1. Sc3IrGa3Si2 in P-62m: r²SCAN (remark: metallic, and in good metals electrons carry most of the heat) Pugh ratio (K/G) 1.51, longitudinal wave speed cL 5.89 km s⁻¹, sound velocity vT (shear mode) 3.49 km s⁻¹, vm 3.87 km s⁻¹, TD 449 K, amorphous limit of the lattice thermal conductivity 1.1 W/(m K)
2. Ti₆Zn₂CN in Fm3̄m: r²SCAN electric field gradient Vzz at Ti -10.7 ×10²¹ V/m², Ti quadrupolar asymmetry parameter ηQ 0.00, size of the Ti NMR quadrupolar coupling CQ 63.7 MHz, highest Ti NQR frequency 13.6 MHz, electric field gradient Vzz at Zn 0.00 ×10²¹ V/m², electric field gradient Vzz at C 0.00 ×10²¹ V/m²
3. ordered La₂AsSe₀.₅S₀.₅ in Imma: r²SCAN+rVV10 ε′(633 nm) 5.5, imaginary part of the relative permittivity at 633 nm 1.2
4. Ca₄PdAu₂ in R3̄m: r²SCAN mean net atomic charge of Ca from Bader analysis 1.33 e, mean net atomic charge of Pd from Bader analysis -1.42 e, mean net atomic charge of Au from Bader analysis -1.95 e
5. RbLiFeBr₄ in I4̄: r²SCAN+U+rVV10 size of the Li NMR quadrupolar coupling CQ 0.045 MHz, highest Li NQR frequency 0.023 MHz, electric field gradient Vzz at Fe 26.9 ×10²¹ V/m², Fe quadrupolar asymmetry parameter ηQ 0.00, electric field gradient Vzz at Br 15.6 ×10²¹ V/m², Br quadrupolar asymmetry parameter ηQ 0.09
6. BaZnGaAl2 in I4mm: r²SCAN mean net atomic charge of Ba from Bader analysis 1.17 e, mean net atomic charge of Zn from Bader analysis -0.96 e, mean net atomic charge of Ga from Bader analysis -1.31 e, mean net atomic charge of Al from Bader analysis 0.56 e
7. ScNi₁₂B₆ in R3̄m: r²SCAN ε′(633 nm) -4.5, imaginary part of the relative permittivity at 633 nm 16
8. Sm₄Pd₄Si₃ in C2/c: r²SCAN first-neighbor distance r(Pd–Si) 2.43 Å, first-neighbor distance r(Sm–Pd) 3.00 Å